HSE06+D3 run on C5H10N10O2 in P-1, triclinic, at a pressure of 1 GPa finished: theoretical direct gap E_g,dir = 4.645 eV, hole effective mass (harmonic mean over directions) = 4.598 m_e
GGA-PBEsol run on ordered Ga0.625Al0.375As in R3m, rhombohedral, -1% uniaxial deformation along [11-20] finished: theoretical direct gap E_g,dir = 0.686 eV
DD-PBE0 run on CaTiAs2O8 in C2/m, monoclinic finished: theoretical direct gap E_g,dir = 4.678 eV, median optical transition energy = 11.29 eV
revPBE0 run on Sc5AgS8 in F-43m, -0.5% biaxial strain in the (111) plane finished: theoretical direct gap E_g,dir = 3.177 eV
B3LYP run on carbon ditelluride in Pnma, orthorhombic finished: theoretical direct gap E_g,dir = 2.197 eV
HSE06+D3(BJ) run on ordered AlSe0.5S0.5 in P2_1/m, monoclinic finished: theoretical direct gap E_g,dir = 2.720 eV, hole effective mass (harmonic mean over directions) = 0.593 m_e
HSE06+D3(BJ) run on Ta2Te9 in C2/c, monoclinic finished: theoretical direct gap E_g,dir = 0.812 eV
PBEsol+D3 run on C20H10N2 in P-1, triclinic, at a pressure of 1.5 GPa finished: theoretical direct gap E_g,dir = 0.563 eV
evGW0@r2SCAN run on SrTaNO2 in Ima2, -3% biaxial strain in the (001) plane finished: theoretical direct gap E_g,dir = 1.963 eV [measured: unstrained SrTaNO2 (perovskite, I4/mcm): optical gap = 2.1 eV (powder, 298 K, diffuse reflectance onset)]
GW (G0W0 from r2SCAN) run on Zn2CdO3 in Cmc2_1, orthorhombic finished: theoretical direct gap E_g,dir = 1.225 eV
GW (G0W0 from r2SCAN) run on Mg10N4SeS3 in P1, triclinic finished: theoretical direct gap E_g,dir = 2.628 eV
PBE0 run on CaMgGe in P-62m, hexagonal, +2.4% [0001] uniaxial strain, lateral dimensions fixed (remark: doubtful: the run may have ended in a false, metastable or unconverged electronic or spin state) finished: theoretical direct gap E_g,dir = 0.473 eV, median optical transition energy = 2.786 eV